First-principles data

| Formula | System | Theory | Remark | Ionization energy [eV] |
|---|---|---|---|---|
| GeSc2Te4 | 2D sheet, uniaxial strain of +2.4% parallel to the shortest primitive vector, no Poisson relaxation | DFT (PBEsol) | - | 5.35 |
| GeSb2SeTe3 | 2D sheet, +1% in-plane biaxial strain | HSE06@PBE | doubtful | 4.85 |